DFT results

According to HSE06+SOC, TlBa2SbO6 (Fm-3m) has a σ/τ at zero doping and T = 900 K of 0.020 ×10¹⁸ per Ω m s.